Computed values

## zinc blende Si0.5Ge0.5, complex of a hydrogen interstitial defect and an oxygen interstitial defect, an ordered alloy, charge 0, spin 1/2, about Cs symmetry, nucleus: Ge with 3 Si at 2.38 to 2.39 Å and 1 O at 2.60 Å, with the most spin
HSE results
remark: this charge is never the stable one; the isotropic part lacks core polarization
principal ⁷³Ge hyperfine value (smallest in size): -97.7 MHz
principal ⁷³Ge hyperfine value (middle in size): -98.9 MHz
principal ⁷³Ge hyperfine value (largest in size): -168 MHz

## diamond-cubic Ge [Fd-3m], vacancy of Ge next to a vacancy of Ge, at the measured lattice, charge -3, spin 1/2, about C1 symmetry, nucleus: Ge with 4 Ge at 2.46 to 2.52 Å, 5.63 Å from the atom with the most spin
HSE results
remark: probably depends on the cell's size; sensitive to the k-mesh; rough, as it's sensitive to the k-mesh; the isotropic part lacks core polarization
principal ⁷³Ge hyperfine value (smallest in size): -20.7 MHz
principal ⁷³Ge hyperfine value (middle in size): -21.6 MHz
principal ⁷³Ge hyperfine value (largest in size): -27.2 MHz

## rutile GeO2 [P42/mnm], vacancy of Ge next to interstitial H, charge -2, spin 1/2, about Cs symmetry, nucleus: Ge with 6 O at 1.86 to 1.92 Å, 1.92 Å from the atom with the most spin
HSE results
remark: the isotropic part lacks core polarization
principal ⁷³Ge hyperfine value (smallest in size): 10.2 MHz
principal ⁷³Ge hyperfine value (middle in size): 10.4 MHz
principal ⁷³Ge hyperfine value (largest in size): 11.1 MHz